{"compound": "ZrCoSi", "space_group": "Pnma", "method": "r²SCAN", "d ln M/d ln V": 3.86, "bulk modulus −V(∂P/∂V) [GPa]": 164}
{"compound": "Li2ZnPdF8", "space_group": "Cmmm", "method": "r²SCAN", "heat of formation [eV per atom]": -2.33}
{"compound": "AgGa9Al2", "space_group": "C2/m", "method": "r²SCAN", "unscreened Drude ħω_p [eV]": 8.63, "minimum Drude plasma frequency over polarization directions [eV]": 7.47, "lowest bulk plasmon energy [eV]": 13.56, "localized surface plasmon resonance quality factor −ε1/ε2 at 633 nm": 0.98, "solar absorptance of an opaque sample [%]": 15, "T_lum (film thickness 10 nm) [%]": 9}
{"compound": "SrCoGa₆", "space_group": "P4/mmm, no. 123", "method": "r²SCAN", "reflectance at 450 nm [%]": 55, "reflectance at 550 nm [%]": 54, "reflectance at 633 nm [%]": 52, "reflectance at 650 nm [%]": 52}
{"compound": "Sc₆SnGe₂S₃", "space_group": "C2/m, no. 12", "method": "r²SCAN", "atomic volume [Å³ per atom]": 20.1}
{"compound": "LaSb₅O₁₂", "space_group": "R3̄m, no. 166", "method": "GW (G0W0@r²SCAN)", "calculated minimum vertical gap between the valence and conduction bands [eV]": 5.73, "quasi-particle pole strength at the valence band top": 0.78, "CBM quasiparticle weight Z": 0.82, "calculated SOC-corrected band gap [eV]": 5.49, "calculated min. direct gap (incl. SOC) [eV]": 5.72}
{"compound": "La₂Y₃Ir₂", "space_group": "C2/m, no. 12", "method": "r²SCAN", "shear modulus G [GPa]": 23.5, "modulus of elasticity in tension [GPa]": 60.1, "ν": 0.28, "density [g/cm^3]": 7.74, "bulk modulus −V(∂P/∂V) [GPa]": 44.7, "universal anisotropy index A^U": 0.24}
{"compound": "HfCuGe", "space_group": "P6₃/mmc, no. 194", "method": "r²SCAN", "Im ε_inter at ħω = 0.5 eV": 19, "Im ε_inter at ħω = 0.75 eV": 22, "Im ε_inter at ħω = 1 eV": 21, "Im ε_inter at ħω = 1.25 eV": 21, "Im ε_inter at ħω = 1.5 eV": 23, "Im ε_inter at ħω = 2 eV": 22}